First-principles data

According to transition-state theory on r2SCAN+rVV10, the reaction O-H* + WF6 → O-WF5* + HF (first ligand exchange) on hydroxylated rutile SnO2(110) at terminal and bridging OH coverages of 4.7 and 4.7 per nm² (1.29 nm² surface cell) (remark: this method missed its lab check on barriers; sensitive to the slab's thickness; the products lie above the transition state) has a log10 of the rate of crossing the barrier in s⁻¹ (from the gas at 1 Torr, per free site, 300 °C) of 4.3, a log10 of the rate of crossing the barrier in s⁻¹ (from the gas at 1 Torr, per free site, 400 °C) of 3.8, a log10 of the rate constant of crossing the barrier in s⁻¹ (from an intermediate, 100 °C) of 2.6, a log10 of the rate constant of crossing the barrier in s⁻¹ (from an intermediate, 200 °C) of 4.9, a log10 of the rate constant of crossing the barrier in s⁻¹ (from an intermediate, 300 °C) of 6.4 and a log10 of the rate constant of crossing the barrier in s⁻¹ (from an intermediate, 400 °C) of 7.5. According to r2SCAN-D4/SMD//B3LYP-D4, the aqueous oxidation of the Ge-Ge bond of GeH3-GeH3 (a cluster model of germanium) by H2O2 with NH3 (3 more explicit waters, c(etchant) = 1 mol/L, etchant preassembled, oxidation in one step) (remark: this method missed its lab check; ωB97M-V's barriers for Ge and SiGe are far above those from measured etch rates) has a Gibbs energy barrier at 25 °C (largest rise from the reactants or any minimum reached first) of 103.9 kJ/mol and a log10 of the Eyring rate per bond in s⁻¹ (25 °C, 1 mol/L of preassociated etchant) of -5.4. According to ωB97M-V/SMD//B3LYP-D4, acidic hydrolytic cleavage of the Ge-Ge linkage in the Ge cluster model GeH2(OH)-GeH3 with aqueous H3O⁺ (adduct-free direct pathway, 1 M etchant, 3 added explicit waters) (remark: this method missed its lab check; the change with temperature is unreliable; probably too high, as the hydronium must stay beside the bond; ωB97M-V's barriers for Ge and SiGe are far above those from measured etch rates) has a Gibbs energy barrier at 80 °C (largest rise from the reactants or any minimum reached first) of 191.1 kJ/mol, a log10 of the Eyring rate per bond in s⁻¹ (80 °C, 1 mol/L of etchant) of -15.4, a Gibbs energy barrier at 160 °C (largest rise from the reactants or any minimum reached first) of 206.2 kJ/mol and a log10 of the Eyring rate per bond in s⁻¹ (160 °C, 1 mol/L of etchant) of -11.9. According to r2SCAN, an O vacancy holding one H (charge +1) in amorphous In-Ga-Zn oxide (In:Ga:Zn = 3:1:1) (remark: not checked against measurements; a learned potential made the glass; without the cell's charged background, about 0.2 eV higher per unit of positive charge; with the core hole its sign may differ; some sites include a lasting rearrangement of the glass) has an initial-state O 1s binding-energy shift (averaged over the O within 4 Å of the defect, relative to the same atoms without it, mean over 24 sites) of 0.09 eV, an initial-state O 1s binding-energy shift (averaged over the O within 4 Å of the defect, relative to the same atoms without it, lowest of 24 sites) of -0.17 eV and an initial-state O 1s binding-energy shift (averaged over the O within 4 Å of the defect, relative to the same atoms without it, highest of 24 sites) of 0.20 eV. According to r2SCAN, an O atom (bonded to 1 In, 2 Ga and 1 Zn; 3.49 Å from the defect) at interstitial H (charge -1; as H on metal; nearest metals Ga at 1.6 Å, Ga at 1.8 Å, Ga at 2.8 Å, In at 3.0 Å and Ga at 3.2 Å) in amorphous phase of In-Ga-Zn-O with 1:2:1 cation stoichiometry (remark: such values missed their lab check; a learned potential made the glass; usually not the lowest form at this charge) has a quadrupole coupling C_Q of ¹⁷O of -2.26 MHz and a field-gradient asymmetry η of 0.31. At the harmonic transition-state theory on RPBE//rev-vdW-DF2 level, MoCl4_ads + H_ads → MoCl3_ads + HCl_ads on the Si-terminated tetragonal MoSi2(112) surface pre-covered by 7.3 hydrogen atoms per square nanometre (surface cell area 1.24 nm²) (remark: the barrier may be too high, as the path starts above the reactants' lowest state; the surface itself rearranges; the layer rearranges into a higher form than its reference, and a lower one may exist; the barrier may be too low, as DFT didn't follow the whole path; only an estimate, as no saddle converged; may be too fast, as any rise to the separated fragments isn't counted) shows a log10 of the forward rate constant in s⁻¹ (200 °C, per site at unit coverages) of -2.8, a log10 of the forward rate constant in s⁻¹ (300 °C, per site at unit coverages) of 0.1 and a log10 of the forward rate constant in s⁻¹ (400 °C, per site at unit coverages) of 2.1. At the transition-state theory with Eckart tunneling on PW6B95-D3(BJ)//ωB97X-D3(BJ) level, the gas-phase oxidative addition WCp2 + H2O → WHCp2(OH) (remark: the same calculation in ωB97M-V missed its lab check on rates; needs a change of spin, so may be far slower; another path, which needs no crossing of spins, may set the rate; may be far slower at low pressure; strong spin-orbit coupling is left out) shows a log10 of the rate constant in cm³ molecule⁻¹ s⁻¹ (100 °C, singlet path, high-pressure limit) of -16.0, a log10 of the rate constant in cm³ molecule⁻¹ s⁻¹ (200 °C, singlet path, high-pressure limit) of -15.5, a log10 of the rate constant in cm³ molecule⁻¹ s⁻¹ (300 °C, singlet path, high-pressure limit) of -15.1 and a log10 of the rate constant in cm³ molecule⁻¹ s⁻¹ (400 °C, singlet path, high-pressure limit) of -14.8. According to DD-r2SCAN, a cadmium dopant on a gallium site complexed with a gallium vacancy in zinc-blende GaP (global-minimum configuration found for each charge state) (remark: not checked against measurements) has a lowest principal value of the elastic dipole (positive if it expands the crystal) (charge -2, Fermi level at the valence band top) of -21.7 eV, a middle principal value of the elastic dipole (positive if it expands the crystal) (charge -2, Fermi level at the valence band top) of 1.1 eV and a highest principal value of the elastic dipole (positive if it expands the crystal) (charge -2, Fermi level at the valence band top) of 2.6 eV. According to PBEsol, the band of the bend of OH bonded to Si (mixed with the Si-O stretch of OH bonded to Si; motion of the slab's own bonds; the 3rd highest in wavenumber of 3 such; one mode per cell) at the reacting site after the step O-H* + SiPh(OMe)3 → O-SiPh(OMe)2* + MeOH on hydroxylated (101) face of α-cristobalite SiO2 with 4.9 OH nm⁻² present as single silanols (cell area 1.6 nm²) (remark: not checked against measurements; another conformer than in r2SCAN+rVV10; the product may have lower forms) has an infrared intensity (per cell, field normal to the surface) of 0.8 km/mol. According to harmonic transition-state theory on r2SCAN+rVV10//rev-vdW-DF2, the reaction MoH2(EtCp)2* → MoH(EtCp)2* + H* on Mo(110) precovered with 9.1 H per nm² (1.75 nm² cell) (remark: the same calculation in rev-vdW-DF2 missed its lab check on clean surfaces' barriers; may be too fast, as any rise to the separated fragments isn't counted) has a log10 of the reaction probability per collision from the gas (300 °C, if the layer doesn't block it) of 0.0. According to DD-r2SCAN, a silicon dopant on a hafnium site complexed with a tungsten dopant on a hafnium site in monoclinic HfO2 (spin magnetic moments of 0 and 1 μB in charge states +2 and +1, respectively) (remark: such values missed their lab check) has an emission width at 0 K (electron capture at charge +2) of 0.56 eV. According to transition-state theory on RPBE//r2SCAN+rVV10, the etch step (*Ge)3Ge(NH2) + HF(g) → (*Ge)2GeF(NH2) + *GeH (HF breaking the Ge-Ge back bond) on Ge(111):H with one H per top Ge (1.25 nm² surface cell) (remark: r2SCAN+rVV10 missed its lab check on barriers; a higher saddle may lie on the way; a lower path may exist) has a log10 of the rate of crossing the barrier in s⁻¹ (from the gas at 1 Torr, per free site, 25 °C) of -30.7, a log10 of the rate of crossing the barrier in s⁻¹ (from the gas at 1 Torr, per free site, 250 °C) of -16.3, a log10 of the rate of crossing the barrier in s⁻¹ (from the gas at 1 Torr, per free site, 600 °C) of -8.6, a log10 of the rate constant of crossing the barrier in s⁻¹ (from the adsorbed state, 25 °C) of -25.9, a log10 of the rate constant of crossing the barrier in s⁻¹ (from the adsorbed state, 250 °C) of -9.3 and a log10 of the rate constant of crossing the barrier in s⁻¹ (from the adsorbed state, 600 °C) of -0.3.